Calculated properties

PBEsol+DMFT gives NbOF2 (P4/mmm) a largest lasting moment of a d shell in the paramagnet of 0.871 μB, a largest instantaneous moment of a d shell of 1.461 μB and a mass enhancement of the quasiparticles of 5.181.
PBEsol+DMFT predicts that HfTiF6 (Fm-3m, no. 225) has a largest lasting moment of a d shell in the paramagnet of 1.971 μB and a largest instantaneous moment of a d shell of 1.998 μB.